Computed values

ferroelectric LiTaO$_3$ (space group R3c), Ru$_\text{Ta}$, 1/8 substitution by DFT-r2SCAN -> net spin moment of the cell 3 μB, largest spin moment on one atom 1.996 μB